Simulation summary

amorphous SiO2 with 4.1 OH per nm², band of the Si-O stretch of OH bonded to Si (mixed with the antisymmetric Si-O stretch of O bonded to two Si; the lower in wavenumber of 2 such; 2 modes per cell) at the reacting site after the step O-H* + O-SiMe2(NMe2)* → (O)2SiMe2* + HNMe2 (earlier: SiMe2(NMe2)2 binds at O-H and loses NMe2 as HNMe2), 1.5 nm² cell by PBEsol (remark: such values missed their lab check in r2SCAN+rVV10; one small patch, and a learned potential made the glass; the product may have lower forms) => intensity-weighted mean harmonic frequency 966 cm⁻¹